| compound | space group | case | method | result |
|---|---|---|---|---|
| BaSrRuTiO6 | I-4m2, no. 119 | - | GGA-PBEsol | near-Fermi-level density of states (DOS, window half-width ≈ 0.4 eV) 0.307 states/eV per atom; DOS spin polarization near EF -43.26 %; maximum site-projected spin moment 1.310 Bohr magnetons |
| molybdenum rhenium sulfide Mo3ReS8 | Pm, no. 6 | under biaxial strain of +1.6% in the (001) plane, other dimensions fixed | PBE+D3(BJ) | near-Fermi-level density of states (DOS, window half-width ≈ 0.4 eV) 0.263 states/eV per atom; E(ε) − E(0) 5.961 meV/atom; mean in-plane normal stress in the tension-positive convention 3.424 GPa |